Compound	Symmetry	System	Method	Remark	Result
InGaTe₂	-	2D sheet	HSE06	doubtful	E_vac − E_CBM 3.6 eV
(110) MnAu₄ surface	I4/m	film thickness 13.6 Å	PBEsol	-	avg. NN distance rNN 2.765 Å; film thickness measured between the outermost atomic centers 12.43 Å; closest atom–atom distance 2.694 Å
LaIrSi3	I4mm	-	PBEsol	-	density of states within about 0.2 eV of the Fermi energy 0.323 states/eV per atom
SnGe	R-3m	(11-20) surface, 4.3 Å film, hydrogen-capped	PBEsol	-	surface energy referenced to the bulk and molecular H₂ 0.312 J/m2